Al-on-Si substitution near the SiO2/polar Al0.25Ga0.75N interfaces (1.3 Å into the amorphous SiO2 from interface 2, the N face, (000-1), of Al0.25Ga0.75N against SiO2, at a site bonded to 1 N + 3 O) was studied in HSE (remark: one site in one model; this method missed its lab check; includes rebonding), where its vertical charge transition level above the Al0.25Ga0.75N VBM (charge 0 → -1) equals 2.75 eV, its relaxation energy after the vertical transition from charge 0 to -1 equals 1.93 eV and its ΔQ (0/-1) equals 11.0 amu^½ Å.